Simulation summary

monoclinic PuPdSrS3 (P2_1/m, #11); DFT-r2SCAN; distance between the nearest palladium and sulfur atoms: 2.38 Å; distance between the nearest plutonium and sulfur atoms: 2.67 Å; distance between the nearest strontium and sulfur atoms: 3.04 Å